Computed values

| Compound | Space group | System | Theory | Result |
|---|---|---|---|---|
| Ir1 Rh6 Zn1 | P4/mmm | - | DFT (LDA) | calculated electronic band gap 0.00 eV |
| Ni1 O1 Zr3 | Cmcm | (001) in-plane biaxial strain of -3% | PBEsol+DMFT | maximum long-time d-shell magnetic moment in the paramagnetic phase 0.026 Bohr magnetons; instantaneous d-shell moment (maximum over sites) 1.056 Bohr magnetons; effective mass enhancement 1.052 |